DFT results

DFT (r2SCAN) run on hexagonal monocalcium aluminate, neutral missing aluminum atom, Wyckoff position 6c at (0.02, 0.34, 0.7), Al-rich limit finished: energy of formation = 12.03 eV
r²SCAN+rVV10 run on hexagonal MoSeS (molybdenum sulfide selenide) (P6̄m2), neutral missing molybdenum atom, 1d site at (1/3, 2/3, 0.5), Mo-rich limit finished: energy of formation = 6.12 eV
DFT (r2SCAN) run on trigonal BaZn₃(BO₃)₂F₂ (P3̄), neutral missing boron atom, at the B-rich extreme finished: energy of formation = 9.82 eV
DFT (r2SCAN) run on La3AgSnS7 (P63), neutral S vacancy, site 2b at 1/3 2/3 0.25, S-rich finished: energy of formation = 1.58 eV
DFT (r2SCAN) run on tetragonal Ca₂SnGe₂ (P4/mbm), neutral missing germanium atom, at the Ge-rich extreme finished: energy of formation = 0.67 eV
r²SCAN+rVV10 run on monoclinic C₂₀H₁₂CuN₂O₄ (C2/c), neutral missing nitrogen atom, at the N-rich extreme finished: energy of formation = 2.15 eV
DFT (r2SCAN) run on triclinic La₂W₂O₉, neutral missing lanthanum atom, La-rich chemical potentials, position 2i, (x, y, z) = (0.34, 0.85, 0.74) finished: energy of formation = 13.45 eV
DFT (r2SCAN) run on orthorhombic FeGaGe (Fddd), neutral missing iron atom, at the Fe-rich extreme finished: energy of formation = 1.04 eV